Simulation summary

| compound | case | functional | remark | N 1s binding energy shift relative to defect-free bulk in the initial-state approximation (single atom 2.3 Å from the defect centre) [eV] | N 1s binding energy shift relative to defect-free bulk in the initial-state approximation (single atom 2.8 Å from the defect centre) [eV] | initial-state ΔEB(N 1s) w.r.t. perfect crystal (avg. of 3 atoms at r = 3.0 Å from defect center, lower-valued of 2 site types at this r) [eV] | initial-state N 1s core-level binding energy shift relative to the pristine crystal, averaged over 3 atoms at 3.0 Å from the defect center (higher value of 2 inequivalent site types at that distance) [eV] | N 1s ΔBE (initial state, defective minus perfect crystal, 3-atom average at 3.1 Å from the defect center) [eV] |
|---|---|---|---|---|---|---|---|---|
| β-silicon nitride | antimony on the nitrogen site, net charge +2, on the nitrogen lattice site with 3 N–Si bonds of 1.73 Å | r2SCAN meta-GGA | such values missed their lab check | 2.99 | 1.98 | 0.99 | 1.18 | 1.17 |